RPBE//r2SCAN+rVV10 predicts that the ligand transfer F* + HBr → Br* + HF, which hands Br to a top Si atom (originally bonded to 3 O and 1 F) on amorphous SiO2 with 4.1 F per nm² (1.45 nm² cell) (remark: not checked against measurements; one patch of a glass that a learned potential made; the surface is metastable, as it has a lower form) has a binding energy of the reactant on the surface before reaction (negative if bound) of 0.24 eV, an overall reaction energy, separated reactants to separated products of 0.59 eV, an energy of reaction from the isolated reactants to the adsorbed products, without desorption of 0.62 eV and an energy of the desorbed gaseous product relative to its adsorbed state of -0.03 eV.